Calculated properties

formula & symmetry & system & method & remark & result \\
\hline
CHCHO adsorbed on the Pt(111) surface & - & - & r²SCAN+rVV10//rev-vdW-DF2 & the same calculation in rev-vdW-DF2 missed its lab check & formation energy (against CH4(g), H2O(g) and H2(g)) 2.59 eV \\
2H-MoSe2 (P63/mmc) with As on 1% of the Se sites (3.2×10²⁰ cm⁻³) & - & bulk layered crystal, periodic array of neutral dopants, at the undoped r2SCAN+rVV10 lattice, no spin-orbit coupling & TASK on r²SCAN+rVV10 geometries & not checked against measurements & Fermi level below the valence band edge (undoped host with as many holes in rigid bands) 0.190 eV; density of states at the Fermi level (undoped host with as many holes in rigid bands) 2.6e+21 per eV per cm³ \\
hydrogenated amorphous silicon carbonitride (SiCN:H) with 39% H (modelled as Si36N22C28H54) & - & reaction Si-N + H2S → Si-SH + H-N of one molecule with one Si-N bond, at one 1.77 Å bond picked for a low transition state, with the attacked Si bonded to 2 N and 2 C, and the leaving N to 1 H and 2 Si at angles of 116° and 118° to the bond & r²SCAN on r²SCAN+rVV10 geometries & the same calculation in r2SCAN+rVV10 missed its lab check on reaction energies; the glass is a bond-switching model; the attacked bond doesn't fully break & reaction energy (from the free gas and the empty glass, negative if favourable) -0.09 eV \\
gas-phase reaction Hf(CH3)2Cp2 + Si(OH)(OSiH3)3 → Hf(OSi(OSiH3)3)(CH3)Cp2 + CH4 & - & second reactant: a molecular model of a lone silanol; surface modeled: silica & ωB97M-V//ωB97X-D3(BJ) & - & Eckart tunneling factor at the highest transition state (100 °C) 1; Eckart tunneling factor at the highest transition state (200 °C) 1; Eckart tunneling factor at the highest transition state (300 °C) 1; Eckart tunneling factor at the highest transition state (400 °C) 1 \\
dissociation of adsorbed N2H4 into adsorbed NH2NH and H on NH-precovered Rh(111) (4.0 NH per nm²) & - & 1.01 nm² of surface per periodic cell & harmonic transition-state theory on optB88-vdW//rev-vdW-DF2 & the same calculation in rev-vdW-DF2 missed its lab check on clean surfaces' barriers & log10 of the forward rate constant in s⁻¹ (200 °C) 4.7; log10 of the forward rate constant in s⁻¹ (300 °C) 6.0; log10 of the forward rate constant in s⁻¹ (400 °C) 6.9; log10 of the backward rate constant in s⁻¹ (300 °C, per site at unit coverages) 5.1 \\
CH3O adsorbed on Mo(110) already carrying 2.7 CH2CHCH2 adsorbates per square nanometre & - & 1.12 nm² of surface per periodic cell & optB88-vdW//rev-vdW-DF2 & the same calculation in rev-vdW-DF2 missed its lab check on clean surfaces & formation energy (against CH4(g), H2O(g) and H2(g)) -0.48 eV; change in adsorption energy from the clean surface (positive if weaker) 0.16 eV \\
amorphous SiO2 with 4.1 OH/nm² & - & reaction O-H* + Ru(dmbd)(CO)3 → O-Ru(CO)3(dmbd·H)* (Ru(dmbd)(CO)3 = tricarbonyl(2,3-dimethylbutadiene)ruthenium) at a full inhibitor layer of trimethoxy(propyl)silane (bound by Si(nPr)(OMe)3 + H* → SiC5H13O2* + CH4O; 2.8 per nm²), cell footprint 1.45 nm² & ωB97M-V//r²SCAN+rVV10 & not checked against measurements; from a constrained structure, not a true saddle; one patch of a glass that a learned potential made; the slab has a lower form & transition-state energy (relative to the separated reactants) 4.61 eV; activation barrier (from the adsorbed state) 5.27 eV \\
Ge(111) with a full layer of Br, one on each top Ge atom & - & etch step (*Ge)2GeBr2 + HBr(g) → (*Ge)GeBr3 + *GeH (HBr breaking the Ge-Ge back bond; once the site has reacted with 1 Br2), simulation cell with a 1.25 nm² cross-section parallel to the surface & rev-vdW-DF2//r²SCAN+rVV10 & r2SCAN+rVV10 missed its lab check on barriers; a barrierless path may exist; a higher saddle may lie on the way; an adsorbed atom starts beneath the surface; includes the strain of a crowded layer; other bonds change too; the saddle covers only a later part of the step; the saddle covers only part of the step & reverse barrier 0.74 eV \\
low-density amorphous structure of InGaZnO4 at 5.53 grams per cubic centimetre & - & Ga atom (bonded to 5 O; to 4 O without the defect; 2.51 Å from the defect) at interstitial H (charge -1; as a hydroxyl; nearest metals Zn at 2.4 Å, Zn at 2.4 Å, Ga at 2.5 Å, In at 2.9 Å and Ga at 2.9 Å) & LAK on r²SCAN geometries & such values missed their lab check; a learned potential made the glass; metals trap two of the electrons, and in HSE06 such forms are almost never as stable as charge +1; includes a lasting rearrangement of the glass & quadrupole coupling C_Q of ⁷¹Ga 21.3 MHz \\
gas-phase dissociative ionization e⁻ + SiCl2(thf) → SiCl2⁺ + THF + 2 e⁻ & - & thf: tetrahydrofuran & B2GP-PLYP-D3(BJ)//ωB97X-D3(BJ) & not checked against measurements & thermochemical threshold energy at 0 K 10.34 eV \\
reaction RuCp2* → Ru(Cp)* + (Cp)* on Ru(0001) precovered with 7.5 NH per nm² & - & 1.59 nm² of surface per periodic cell & r²SCAN+rVV10//rev-vdW-DF2 & the same calculation in rev-vdW-DF2 missed its lab check on clean surfaces' barriers; the barrier may be too high, as the path starts above the reactants' lowest state; DFT didn't follow the whole path; it binds differently on the clean surface; the clean surface's value is doubtful & energy of the transition state less that on the clean surface, both relative to the gas 1.00 eV \\
amorphous In-Zn-O with In:Zn = 1:3 & - & O atom (of a hydroxyl; neighbours Zn at 1.96 Å (which has 4 O), In at 2.13 Å (6 O); H at 0.966 Å; 0.97 Å from the defect) at interstitial H (charge -1; as a hydroxyl; nearest metals Zn at 2.4 Å, In at 2.5 Å, Zn at 2.6 Å, In at 2.6 Å and Zn at 2.8 Å) & r²SCAN & such values missed their lab check; a learned potential made the glass; metals trap two of the electrons, and in HSE06 such forms are almost never as stable as charge +1; includes a lasting rearrangement of the glass & quadrupole coupling C_Q of ¹⁷O -6.37 MHz; field-gradient asymmetry η 0.80 \\
Si dangling bond (backed by one Ge, one O and one Si) near the interface of HfO2/SiO2 on Si0.5Ge0.5(001) strained to Si & - & 0.7 Å into the Si0.5Ge0.5 from interface 1, the upper (001) face of Si0.5Ge0.5 against SiO2, total charge 0, reaction: Si• + H2 → Si-H + H & RPBE & one path at one site in one model; the released atom ends up bonded, not free; the same calculation in HSE06 missed its lab check & forward barrier 0.82 eV \\
layered hexagonal (held flat) Al0.83Sc0.17N with Gd on 8.33% of the cation sites & - & stress-free, one quasi-random Al36Sc8Gd4N48 cell & r²SCAN & not checked against measurements & lattice constant a 3.425 Å; lattice constant c 4.347 Å \\
gas-phase reaction MoCl5 + H2O → MoCl4(OH) + HCl & - & - & PBE0-D3(BJ) & not checked against measurements; the barrier from the reactants' complex may be much higher & activation enthalpy at 298 K (one step, from separated reactants) 15.7 kJ/mol; activation entropy at 298 K and 1 bar (one step, from separated reactants) -145 J/(mol K) \\
the gas-phase oxidative addition Ir(acac)(CO) + H2O → IrH(acac)(OH)(CO) & - & acac: acetylacetonate & ωB97M-V//ωB97X-D3(BJ) & this method missed its lab check on activation energies & activation enthalpy at 298 K (from separated reactants, singlet path) -46.4 kJ/mol \\
amorphous In-Ga-Zn oxide (In:Ga:Zn = 1:3:2) & - & Ga atom (neighbours O at 1.83, 1.89 and 1.92 Å; H at 1.60 Å; nearest metal Zn at 2.81 Å; 1.6 Å from the defect) at an O vacancy holding two H (charge 0; as two H on metals; the missing O was bonded to 1 Ga and 3 Zn; nearest metals Ga at 1.8 Å, Zn at 2.0 Å, Zn at 2.2 Å, Zn at 2.2 Å and Ga at 3.0 Å) & r²SCAN ΔSCF & not checked against measurements; a learned potential made the glass & core-level Ga 2p binding-energy shift (relative to its element's mean in the defect-free film) 0.28 eV \\
HCN in an aqueous medium & - & singlet, protonated at C; ligand, in any protonation state: cyanide & B3LYP-D4/C-PCM with no outer waters & - & highest harmonic wavenumber 3389 cm-1 \\
gas-phase dissociative ionization e⁻ + Ge(CH2tBu)Cl3 → Ge(CH2tBu)Cl2 + Cl⁺ + 2 e⁻ & - & - & B2GP-PLYP-D3(BJ)//ωB97X-D3(BJ) & not checked against measurements & thermochemical threshold energy at 0 K 16.83 eV \\
gaseous BH3(NMe3)⁺ & - & doublet, cation of: trihydrido(trimethylamine)boron & ωB97X-D3(BJ) & - & Hirshfeld charge on the B atom 0.14 e; least positive Hirshfeld charge on one lone H on the central B -0.03 e; most positive Hirshfeld charge on one lone H on the central B 0.10 e; Hirshfeld charge on the trimethylamine ligand 0.69 e; Hirshfeld spin population on the B atom 0.44; lowest Hirshfeld spin population on one lone H on the central B 0.02 \\
the transition state of the gas-phase reaction Hf(MeCp)2(CH3)2 + cyclo[OSiH2OSiH2] → Hf(OSiH2OSiH2CH3)(MeCp)2(CH3) & - & singlet path; second reactant: a molecular model of a siloxane ring of two Si; surface modeled: silica & ωB97X-D3(BJ) & - & magnitude of the imaginary frequency 138 cm-1; total Hirshfeld charge on the first reactant's atoms 0.00 e \\
isolated Ga⁰–Ru⁰ atom pair & - & lowest electronic state found, relative to the separated-atom limit & scalar-relativistic LDA & not checked against measurements & interaction energy (0.3 Å apart) 8574.3 eV; interaction energy (0.35 Å apart) 5750.4 eV; interaction energy (0.4 Å apart) 3979.9 eV; interaction energy (0.45 Å apart) 2863.0 eV; interaction energy (0.5 Å apart) 2088.2 eV; interaction energy (0.6 Å apart) 1088.4 eV \\
zincblende GaAs & No. 216 & Ge-on-As substitution, minimum-energy configuration at every charge state & HSE & - & change in formation energy at a hydrostatic volume change of -1.5% (charge -1, Fermi level at the valence band top) 12 meV; change in formation energy at a hydrostatic volume change of +1.5% (charge -1, Fermi level at the valence band top) -13 meV; change in formation energy at -2% biaxial strain in the (001) plane (charge -1, Fermi level at the valence band top) -64 meV; change in formation energy at +2% biaxial strain in the (001) plane (charge -1, Fermi level at the valence band top) -160 meV; change in formation energy at -1% strain under uniaxial stress along [110] (charge -1, Fermi level at the valence band top) -55 meV; change in formation energy at +1% strain under uniaxial stress along [110] (charge -1, Fermi level at the valence band top) -39 meV \\
the gas-phase reaction HfCp2Cl2 + SiH(OSiH3)3 → HfHCp2Cl + SiCl(OSiH3)3 & - & second reactant: a molecular model of a hydride; surface modeled: silica & r²SCAN-D4//ωB97X-D3(BJ) & not checked against measurements & reaction enthalpy at 298 K 63.4 kJ/mol \\